Simulation summary

pristine (110) facet of W, ordered monolayer of the phosphonic acid C8H19O3P (R-PO(OH)2 → RPO3* + H2, R = octyl); optB88-vdW on rev-vdW-DF2 geometries (remark: not checked against measurements; a small difference, which magnifies errors); differential reaction energy per molecule from 3.54 to 4.04 molecules/nm² (negative = favorable) -4.6 eV; differential reaction energy per molecule from 4.04 to 4.72 molecules/nm² (negative = favorable) -4.9 eV